Calculated properties

| Crystal | Space group | Case | Method | Result |
|---|---|---|---|---|
| SnCoMg | P4/nmm, no. 129 | - | PBEsol+DMFT | largest lasting moment of a d shell in the paramagnet 0.254 μB; largest instantaneous moment of a d shell 1.371 μB; mass enhancement of the quasiparticles 1.433 |
| VRu2Si | P42/mmc | - | PBEsol+DMFT | largest lasting moment of a d shell in the paramagnet 0.533 μB; largest instantaneous moment of a d shell 1.899 μB; mass enhancement of the quasiparticles 1.430 |
| Nb8Ir | Fmmm | (001) surface, 13.7 Å film | PBEsol+DMFT | largest lasting moment of a d shell in the paramagnet 0.125 μB; largest instantaneous moment of a d shell 1.769 μB; mass enhancement of the quasiparticles 1.111 |
| Sn2RhLa6 | P31m, no. 157 | - | PBEsol+DMFT | largest lasting moment of a d shell in the paramagnet 0.045 μB; largest instantaneous moment of a d shell 1.227 μB |
| FeYGe(100) slab | I4/mmm, no. 139 | 6.0 Å film | PBEsol+DMFT | largest lasting moment of a d shell in the paramagnet 1.270 μB; largest instantaneous moment of a d shell 2.054 μB; mass enhancement of the quasiparticles 2.279 |
| CrTiC | P-62m, no. 189 | B dopant on a C site (B_{C}) (9-fold site), 1 in 9 | PBEsol+DMFT | largest lasting moment of a d shell in the paramagnet 0.716 μB; largest instantaneous moment of a d shell 2.041 μB |
| Ni4Co2FeMn | P-4m2, no. 115 | Au dopant on a Ni site (Au_{Ni}) (next to 4 Co, 2 Fe, 2 Mn and 4 Ni), 1 in 16 | PBEsol+DMFT | largest lasting moment of a d shell in the paramagnet 3.474 μB; largest instantaneous moment of a d shell 3.649 μB |
| HfCoAl2 | P4/mmm | - | PBEsol+DMFT | largest lasting moment of a d shell in the paramagnet 0.303 μB; largest instantaneous moment of a d shell 1.357 μB |